Simulation summary

Crystal & Symmetry & Case & Theory & Shortest Ta–N bond length at peak stress among bonds present in the unstrained crystal [angstrom] & Largest separation of initially neighbouring tantalum and nitrogen atoms at the highest stress reached [angstrom] \\
\hline
TaN & P-62m & ε-phase structure, in shear on (11-20) along [0001], other stresses relaxed & r²SCAN & 2.04 & 2.48 \\